Fe₅Lu₃O₁₂ in Ia-3d, No. 230
functional: the learned potential PET-OMATPES, at its own relaxed structure and not DFT's
MLIP-relaxed volume: 11.38 Å^3/atom
formation energy ΔE_f with structures relaxed and evaluated by a machine-learned interatomic potential: -2.487 eV/atom
ΔE_MLIP vs. competing phases (all phases MLIP-relaxed): 1 meV per atom

I₁₀In₆Th in P-1, No. 2
functional: the learned potential PET-MAD, at its own relaxed structure and not DFT's
MLIP-relaxed volume: 45.78 Å^3/atom
formation energy ΔE_f with structures relaxed and evaluated by a machine-learned interatomic potential: -0.789 eV/atom
ΔE_MLIP vs. competing phases (all phases MLIP-relaxed): 35 meV per atom

LuN₅U₄ in I4/mmm, No. 139
functional: the learned potential PET-OMATPES, at its own relaxed structure and not DFT's
MLIP-relaxed volume: 14.29 Å^3/atom
formation energy ΔE_f with structures relaxed and evaluated by a machine-learned interatomic potential: -1.649 eV/atom
ΔE_MLIP vs. competing phases (all phases MLIP-relaxed): 20 meV per atom

Li₂O₂Pb in C2/c, No. 15
functional: the learned potential PET-MAD, at its own relaxed structure and not DFT's
MLIP-relaxed volume: 11.92 Å^3/atom
formation energy ΔE_f with structures relaxed and evaluated by a machine-learned interatomic potential: -1.642 eV/atom
ΔE_MLIP vs. competing phases (all phases MLIP-relaxed): 59 meV per atom

Co2Pt2O8H3 in P1
functional: the learned potential PET-OMATPES, at its own relaxed structure and not DFT's
MLIP-relaxed volume: 9.71 Å^3/atom
formation energy ΔE_f with structures relaxed and evaluated by a machine-learned interatomic potential: -0.892 eV/atom
ΔE_MLIP vs. competing phases (all phases MLIP-relaxed): 79 meV per atom

CeMnRu₂Si₂ in Cmmm, No. 65
functional: the learned potential PET-OMATPES, at its own relaxed structure and not DFT's
MLIP-relaxed volume: 16.16 Å^3/atom
formation energy ΔE_f with structures relaxed and evaluated by a machine-learned interatomic potential: -0.669 eV/atom
ΔE_MLIP vs. competing phases (all phases MLIP-relaxed): 117 meV per atom

CsFeO₂ in I-42d, No. 122
functional: the learned potential PET-OMATPES, at its own relaxed structure and not DFT's
MLIP-relaxed volume: 18.68 Å^3/atom
formation energy ΔE_f with structures relaxed and evaluated by a machine-learned interatomic potential: -1.671 eV/atom
ΔE_MLIP vs. competing phases (all phases MLIP-relaxed): -112 meV per atom

N₃ReTa in Pnma, No. 62
functional: the learned potential PET-MAD, at its own relaxed structure and not DFT's
MLIP-relaxed volume: 9.62 Å^3/atom
formation energy ΔE_f with structures relaxed and evaluated by a machine-learned interatomic potential: -0.528 eV/atom
ΔE_MLIP vs. competing phases (all phases MLIP-relaxed): 181 meV per atom

Hf₉Ir₃SiTi in P6₃/mmc, No. 194
functional: the learned potential PET-MAD, at its own relaxed structure and not DFT's
MLIP-relaxed volume: 19.22 Å^3/atom
formation energy ΔE_f with structures relaxed and evaluated by a machine-learned interatomic potential: -0.629 eV/atom
ΔE_MLIP vs. competing phases (all phases MLIP-relaxed): 72 meV per atom

CuHfPt in Cmcm, No. 63
functional: the learned potential PET-MAD, at its own relaxed structure and not DFT's
MLIP-relaxed volume: 16.42 Å^3/atom
formation energy ΔE_f with structures relaxed and evaluated by a machine-learned interatomic potential: -0.823 eV/atom
ΔE_MLIP vs. competing phases (all phases MLIP-relaxed): -8 meV per atom

LuPd₅Te₂ in I4/mmm, No. 139
functional: the learned potential PET-MAD, at its own relaxed structure and not DFT's
MLIP-relaxed volume: 20.13 Å^3/atom
formation energy ΔE_f with structures relaxed and evaluated by a machine-learned interatomic potential: -0.537 eV/atom
ΔE_MLIP vs. competing phases (all phases MLIP-relaxed): 162 meV per atom

SrPd2Ag2 in I4/mmm
functional: the learned potential PET-MAD, at its own relaxed structure and not DFT's
MLIP-relaxed volume: 21.39 Å^3/atom
formation energy ΔE_f with structures relaxed and evaluated by a machine-learned interatomic potential: -0.205 eV/atom
ΔE_MLIP vs. competing phases (all phases MLIP-relaxed): 204 meV per atom